{"formula": "amorphous oxide of In and Ga in the atomic ratio 1:2", "case": "O atom (bonded to 1 In and 2 Ga; 2.91 Å from the defect) at interstitial H (charge -1; as a hydroxyl; nearest metals Ga at 2.5 Å, In at 2.6 Å, Ga at 2.6 Å, In at 2.8 Å and Ga at 2.9 Å)", "xc": "r²SCAN", "remark": "not checked against measurements; a learned potential made the glass; metals trap two of the electrons, and in HSE06 such forms are almost never as stable as charge +1; includes a lasting rearrangement of the glass; without the cell's charged background, about 0.2 eV higher per unit of positive charge; with the core hole its sign may differ", "initial-state ΔBE(O 1s) vs. the O mean in the defect-free film [eV]": -0.18, "ΔEB(O 1s, initial state) with respect to the same site in the defect-free cell [eV]": -0.16}
{"formula": "amorphous InGaZnO₄", "case": "O atom (bonded to 3 In; 2.80 Å from the defect) at an O vacancy holding one H (charge +1; as H on metal; the missing O was bonded to 2 In and 1 Ga; nearest metals Ga at 1.9 Å, In at 2.1 Å, In at 2.7 Å, In at 3.5 Å and In at 3.6 Å)", "xc": "r²SCAN", "remark": "not checked against measurements; a learned potential made the glass; without the cell's charged background, about 0.2 eV higher per unit of positive charge; with the core hole its sign may differ", "initial-state ΔBE(O 1s) vs. the O mean in the defect-free film [eV]": -0.26, "ΔEB(O 1s, initial state) with respect to the same site in the defect-free cell [eV]": 0.27}
{"formula": "amorphous In-Ga-Zn oxide (In:Ga:Zn = 10:1:1)", "case": "O atom (bonded to 4 In; 3.90 Å from the defect) at interstitial H (charge +1; as a hydroxyl; nearest metals In at 2.5 Å, In at 2.6 Å, In at 2.8 Å, In at 2.9 Å and In at 2.9 Å)", "xc": "r²SCAN", "remark": "not checked against measurements; a learned potential made the glass; the structure isn't a minimum in HSE06; includes a lasting rearrangement of the glass; without the cell's charged background, about 0.2 eV higher per unit of positive charge; with the core hole its sign may differ", "initial-state ΔBE(O 1s) vs. the O mean in the defect-free film [eV]": 0.02, "ΔEB(O 1s, initial state) with respect to the same site in the defect-free cell [eV]": -0.03}
{"formula": "amorphous phase of In-Ga-Zn-O with 1:3:6 cation stoichiometry", "case": "O atom (bonded to 2 Ga and 2 Zn; 3.25 Å from the defect) at an O vacancy holding two H (charge +2; as one H on metal and a hydroxyl; the missing O was bonded to 1 In, 1 Ga and 2 Zn; nearest metals Ga at 1.9 Å, Zn at 2.0 Å, Zn at 2.2 Å, In at 3.1 Å and Ga at 3.5 Å)", "xc": "r²SCAN", "remark": "not checked against measurements; a learned potential made the glass; without the cell's charged background, about 0.2 eV higher per unit of positive charge; with the core hole its sign may differ", "initial-state ΔBE(O 1s) vs. the O mean in the defect-free film [eV]": 0.70, "ΔEB(O 1s, initial state) with respect to the same site in the defect-free cell [eV]": 0.13}
{"formula": "amorphous oxide of In and Zn in the atomic ratio 1:5", "case": "O atom (bonded to 1 In and 2 Zn; to 1 In and 3 Zn without the defect; 2.94 Å from the defect) at an O vacancy (charge 0; the missing O was bonded to 1 In and 3 Zn; nearest metals Zn at 1.6 Å, Zn at 1.7 Å, In at 2.2 Å, Zn at 2.6 Å and Zn at 3.1 Å)", "xc": "r²SCAN", "remark": "not checked against measurements; a learned potential made the glass; with the core hole its sign may differ", "initial-state ΔBE(O 1s) vs. the O mean in the defect-free film [eV]": -0.09, "ΔEB(O 1s, initial state) with respect to the same site in the defect-free cell [eV]": 0.00}
{"formula": "amorphous phase of In-Ga-Zn-O with 1:3:2 cation stoichiometry", "case": "O atom (bonded to 3 Ga; 3.78 Å from the defect) at interstitial H (charge +1; as a hydroxyl; nearest metals Zn at 2.5 Å, In at 2.7 Å, Zn at 2.8 Å, Ga at 3.0 Å and Zn at 3.0 Å)", "xc": "r²SCAN", "remark": "not checked against measurements; a learned potential made the glass; without the cell's charged background, about 0.2 eV higher per unit of positive charge; with the core hole its sign may differ", "initial-state ΔBE(O 1s) vs. the O mean in the defect-free film [eV]": 0.02, "ΔEB(O 1s, initial state) with respect to the same site in the defect-free cell [eV]": 0.04}
{"formula": "amorphous Ga₂O₃", "case": "O atom (bonded to 3 Ga; 3.56 Å from the defect) at interstitial H (charge +1; as a hydroxyl; nearest metals Ga at 2.3 Å, Ga at 2.3 Å, Ga at 2.8 Å, Ga at 2.8 Å and Ga at 3.2 Å)", "xc": "r²SCAN", "remark": "not checked against measurements; a learned potential made the glass; without the cell's charged background, about 0.2 eV higher per unit of positive charge; with the core hole its sign may differ", "initial-state ΔBE(O 1s) vs. the O mean in the defect-free film [eV]": 0.39, "ΔEB(O 1s, initial state) with respect to the same site in the defect-free cell [eV]": 0.09}
{"formula": "amorphous In₂O₃", "case": "O atom (bonded to 4 In; 2.89 Å from the defect) at an O vacancy (charge 0; the missing O was bonded to 4 In; nearest metals In at 1.6 Å, In at 1.8 Å, In at 2.4 Å, In at 2.5 Å and In at 3.7 Å)", "xc": "r²SCAN", "remark": "not checked against measurements; a learned potential made the glass; with the core hole its sign may differ", "initial-state ΔBE(O 1s) vs. the O mean in the defect-free film [eV]": 0.02, "ΔEB(O 1s, initial state) with respect to the same site in the defect-free cell [eV]": 0.08}
{"formula": "amorphous phase of In-Ga-Zn-O with 3:1:2 cation stoichiometry", "case": "O atom (bonded to 3 In and 1 Zn; 3.11 Å from the defect) at an O vacancy holding one H (charge -1; as H on metal; the missing O was bonded to 2 In and 2 Zn; nearest metals In at 1.3 Å, In at 1.7 Å, In at 2.8 Å, Zn at 3.8 Å and Ga at 3.8 Å)", "xc": "r²SCAN", "remark": "not checked against measurements; a learned potential made the glass; metals trap two of the electrons, and in HSE06 such forms are almost never as stable as charge +1; without the cell's charged background, about 0.2 eV higher per unit of positive charge; with the core hole its sign may differ", "initial-state ΔBE(O 1s) vs. the O mean in the defect-free film [eV]": -0.21, "ΔEB(O 1s, initial state) with respect to the same site in the defect-free cell [eV]": -0.14}
{"formula": "amorphous phase of In-Ga-Zn-O with 1:2:1 cation stoichiometry", "case": "O atom (bonded to 1 In and 2 Ga; 2.60 Å from the defect) at an O vacancy holding one H (charge -1; as H on metal; the missing O was bonded to 1 In and 2 Ga; nearest metals In at 1.6 Å, Ga at 1.7 Å, Ga at 2.0 Å, Zn at 3.4 Å and In at 3.8 Å)", "xc": "r²SCAN", "remark": "not checked against measurements; a learned potential made the glass; metals trap two of the electrons, and in HSE06 such forms are almost never as stable as charge +1; without the cell's charged background, about 0.2 eV higher per unit of positive charge; with the core hole its sign may differ", "initial-state ΔBE(O 1s) vs. the O mean in the defect-free film [eV]": -0.09, "ΔEB(O 1s, initial state) with respect to the same site in the defect-free cell [eV]": -0.29}
{"formula": "amorphous In-Ga-Zn oxide (In:Ga:Zn = 4:1:1)", "case": "O atom (bonded to 3 In and 1 Ga; 3.32 Å from the defect) at an O vacancy holding one H (charge -1; as H on metal; the missing O was bonded to 2 In and 2 Ga; nearest metals Ga at 1.8 Å, Ga at 2.2 Å, In at 2.3 Å, In at 2.3 Å and Ga at 3.4 Å)", "xc": "r²SCAN", "remark": "not checked against measurements; a learned potential made the glass; the structure isn't a minimum in HSE06; it may ionize in a larger cell; metals trap two of the electrons, and in HSE06 such forms are almost never as stable as charge +1; without the cell's charged background, about 0.2 eV higher per unit of positive charge; with the core hole its sign may differ", "initial-state ΔBE(O 1s) vs. the O mean in the defect-free film [eV]": 0.23, "ΔEB(O 1s, initial state) with respect to the same site in the defect-free cell [eV]": -0.07}
{"formula": "amorphous phase of In-Ga-Zn-O with 2:1:1 cation stoichiometry", "case": "O atom (bonded to 2 In and 1 Ga; 3.09 Å from the defect) at an O vacancy (charge +2; the missing O was bonded to 2 In and 2 Ga; nearest metals In at 2.2 Å, In at 2.5 Å, Ga at 2.5 Å, Ga at 2.6 Å and In at 3.0 Å)", "xc": "r²SCAN", "remark": "not checked against measurements; a learned potential made the glass; includes a lasting rearrangement of the glass; without the cell's charged background, about 0.2 eV higher per unit of positive charge; with the core hole its sign may differ", "initial-state ΔBE(O 1s) vs. the O mean in the defect-free film [eV]": 0.27, "ΔEB(O 1s, initial state) with respect to the same site in the defect-free cell [eV]": 0.18}
{"formula": "amorphous Ga-Zn oxide (Ga:Zn = 1:1)", "case": "O atom (bonded to 2 Ga and 1 Zn; 2.61 Å from the defect) at interstitial H (charge -1; as H on metal; nearest metals Zn at 1.6 Å, Ga at 2.6 Å, Zn at 2.6 Å, Zn at 3.0 Å and Ga at 3.1 Å)", "xc": "r²SCAN", "remark": "not checked against measurements; a learned potential made the glass; usually not the lowest form at this charge; without the cell's charged background, about 0.2 eV higher per unit of positive charge; with the core hole its sign may differ", "initial-state ΔBE(O 1s) vs. the O mean in the defect-free film [eV]": -0.26, "ΔEB(O 1s, initial state) with respect to the same site in the defect-free cell [eV]": -0.09}
{"formula": "amorphous oxide of In and Zn in the atomic ratio 5:1", "case": "O atom (bonded to 3 In and 1 Zn; 2.52 Å from the defect) at an O vacancy (charge 0; the missing O was bonded to 4 In; nearest metals In at 2.0 Å, In at 2.1 Å, In at 2.3 Å, In at 2.4 Å and In at 3.5 Å)", "xc": "r²SCAN", "remark": "not checked against measurements; a learned potential made the glass; it may ionize in a larger cell; with the core hole its sign may differ", "initial-state ΔBE(O 1s) vs. the O mean in the defect-free film [eV]": 0.04, "ΔEB(O 1s, initial state) with respect to the same site in the defect-free cell [eV]": 0.25}
{"formula": "amorphous phase of In-Ga-Zn-O with 1:1:2 cation stoichiometry", "case": "O atom (bonded to 1 In, 1 Ga and 2 Zn; 2.19 Å from the defect) at interstitial H (charge +1; as a hydroxyl; nearest metals In at 2.5 Å, In at 2.6 Å, Zn at 2.7 Å, In at 2.8 Å and Zn at 2.8 Å)", "xc": "r²SCAN", "remark": "not checked against measurements; a learned potential made the glass; without the cell's charged background, about 0.2 eV higher per unit of positive charge; with the core hole its sign may differ", "initial-state ΔBE(O 1s) vs. the O mean in the defect-free film [eV]": 0.38, "ΔEB(O 1s, initial state) with respect to the same site in the defect-free cell [eV]": 0.12}
{"formula": "amorphous oxide of In and Ga in the atomic ratio 1:1", "case": "O atom (bonded to 2 In and 1 Ga; 3.09 Å from the defect) at an O vacancy (charge +2; the missing O was bonded to 2 In and 1 Ga; nearest metals In at 2.2 Å, In at 2.4 Å, Ga at 2.8 Å, Ga at 3.1 Å and Ga at 3.4 Å)", "xc": "r²SCAN", "remark": "not checked against measurements; a learned potential made the glass; includes a lasting rearrangement of the glass; without the cell's charged background, about 0.2 eV higher per unit of positive charge; with the core hole its sign may differ", "initial-state ΔBE(O 1s) vs. the O mean in the defect-free film [eV]": 0.10, "ΔEB(O 1s, initial state) with respect to the same site in the defect-free cell [eV]": 0.40}
{"formula": "amorphous In-Ga-Zn oxide (In:Ga:Zn = 4:2:3)", "case": "O atom (bonded to 1 In and 3 Zn; 2.56 Å from the defect) at an O vacancy holding two H (charge 0; as two H on metals; the missing O was bonded to 3 In; nearest metals In at 1.9 Å, In at 2.2 Å, In at 2.3 Å, Zn at 2.9 Å and Zn at 3.2 Å)", "xc": "r²SCAN", "remark": "not checked against measurements; a learned potential made the glass; with the core hole its sign may differ", "initial-state ΔBE(O 1s) vs. the O mean in the defect-free film [eV]": 0.39, "ΔEB(O 1s, initial state) with respect to the same site in the defect-free cell [eV]": -0.14}
{"formula": "amorphous oxide of In and Ga in the atomic ratio 2:1", "case": "O atom (bonded to 3 In and 1 Ga; 3.60 Å from the defect) at interstitial H (charge -1; as a hydroxyl; nearest metals Ga at 2.4 Å, In at 2.5 Å, Ga at 2.6 Å, In at 2.6 Å and In at 2.7 Å)", "xc": "r²SCAN", "remark": "not checked against measurements; a learned potential made the glass; metals trap two of the electrons, and in HSE06 such forms are almost never as stable as charge +1; without the cell's charged background, about 0.2 eV higher per unit of positive charge; with the core hole its sign may differ", "initial-state ΔBE(O 1s) vs. the O mean in the defect-free film [eV]": 0.28, "ΔEB(O 1s, initial state) with respect to the same site in the defect-free cell [eV]": -0.02}
{"formula": "amorphous oxide of Ga and Zn in the atomic ratio 2:1", "case": "O atom (bonded to 2 Ga; 2.78 Å from the defect) at an O vacancy holding one H (charge +1; as H on metal; the missing O was bonded to 3 Ga; nearest metals Ga at 1.9 Å, Ga at 2.4 Å, Ga at 2.6 Å, Ga at 3.0 Å and Zn at 3.3 Å)", "xc": "r²SCAN", "remark": "not checked against measurements; a learned potential made the glass; includes a lasting rearrangement of the glass; without the cell's charged background, about 0.2 eV higher per unit of positive charge; with the core hole its sign may differ", "initial-state ΔBE(O 1s) vs. the O mean in the defect-free film [eV]": -0.65, "ΔEB(O 1s, initial state) with respect to the same site in the defect-free cell [eV]": -0.40}
{"formula": "amorphous In-Ga-Zn oxide (In:Ga:Zn = 1:1:4)", "case": "O atom (bonded to 4 Zn; 2.64 Å from the defect) at interstitial H (charge -1; as H on metal; nearest metals Zn at 1.7 Å, Zn at 1.8 Å, Zn at 2.4 Å, Zn at 2.6 Å and Zn at 2.6 Å)", "xc": "r²SCAN", "remark": "not checked against measurements; a learned potential made the glass; usually not the lowest form at this charge; without the cell's charged background, about 0.2 eV higher per unit of positive charge; with the core hole its sign may differ", "initial-state ΔBE(O 1s) vs. the O mean in the defect-free film [eV]": -0.39, "ΔEB(O 1s, initial state) with respect to the same site in the defect-free cell [eV]": -0.63}
{"formula": "amorphous oxide of In and Ga in the atomic ratio 3:1", "case": "O atom (bonded to 4 In; 2.62 Å from the defect) at an O vacancy holding two H (charge 0; as two H on metals; the missing O was bonded to 3 In; nearest metals In at 1.9 Å, In at 2.1 Å, In at 2.1 Å, In at 3.7 Å and In at 3.7 Å)", "xc": "r²SCAN", "remark": "not checked against measurements; a learned potential made the glass; with the core hole its sign may differ", "initial-state ΔBE(O 1s) vs. the O mean in the defect-free film [eV]": 0.40, "ΔEB(O 1s, initial state) with respect to the same site in the defect-free cell [eV]": 0.18}
{"formula": "amorphous phase of In-Ga-Zn-O with 5:1:6 cation stoichiometry", "case": "O vacancy (charge +2)", "xc": "r²SCAN", "remark": "not checked against measurements; a learned potential made the glass; without the cell's charged background, about 0.2 eV higher per unit of positive charge; with the core hole its sign may differ; some sites aren't minima in HSE06; some sites include a lasting rearrangement of the glass", "initial-state O 1s core-level shift (CLS) in binding energy versus the same atoms in the pristine host, averaged first over O within a 4 Å radius of the defect and then over 16 defect sites [eV]": 0.15, "O 1s core-level shift ΔEB in the initial-state approximation, averaged over all O within 4 Å of the defect and referenced to those atoms without the defect (lowest value among 16 sites) [eV]": -0.19, "initial-state O 1s core-electron binding energy shift (ΔCEBE) from the same atoms in the defect-free host, averaged over O within 4 Å of the defect, maximum of 16 sites sampled [eV]": 0.40}